CaO, uniaxial strain ε = +0.8% along [111] by DFT-LDA -> hole mass (harmonic mean over directions) 0.817 m_e
antifluorite Na2Se, P = 0.5 GPa by DFT (PBEsol) (remark: doubtful) -> hole mass (harmonic mean over directions) 0.730 m_e